compound & theory & remark & log10 of the forward rate constant in s⁻¹ at 200 °C & log10 of the forward rate constant in s⁻¹ at 300 °C & log10 of the forward rate constant in s⁻¹ at 400 °C \\
\hline
decomposition of surface-bound Pt(cyclo-CH2CH2CHCHCH2CHCHCH)(CH3)2 to adsorbed Pt(CH3)2 and adsorbed cyclo-CH2CH2CHCHCH2CHCHCH on platinum (111) & harmonic transition-state theory on r²SCAN+rVV10//rev-vdW-DF2 & the same calculation in rev-vdW-DF2 missed its lab check on barriers; an adsorbate's ring lies on the surface, and has nearly left its metal & 6.3 & 7.7 & 8.6 \\